DFT results

crystal & space group & method & remark & net spin moment [μB per atom] \\
\hline
Pt$_2$PdCs$_6$ & P$\bar{6}$2m & GGA-PBE & - & 0.00 \\
tetragonal Rh$_2$CuO$_4$ & - & r²SCAN & - & 0.14 \\
CoTi4Te4 & I4/m & GGA-PBEsol & - & 0.00 \\
UYSe$_5$ & P4$_2$mc & r²SCAN & - & 0.26 \\
magnesium indium telluride & I$\bar{4}$ & r²SCAN & - & 0.00 \\
NiFeLaGe$_2$ & I$\bar{4}$m2 & r²SCAN & - & 0.00 \\
Be$_5$Ni$_4$Ti$_3$ & C2/m & r²SCAN & - & 0.13 \\
FeHAs$_2$O$_7$ & P1 & r2SCAN+U & - & 0.00 \\
Hf5NiSn3 & P63/mcm & r²SCAN & - & 0.00 \\
K3Fe8F24 & C2 & r2SCAN+U+rVV10 & the magnetic order is undecided & 0.20 \\
IrKTe$_2$S$_6$ & P$\bar{3}$ & r²SCAN & - & 0.00 \\
NaIr(SO4)2 & C2/m & r²SCAN & - & 0.00 \\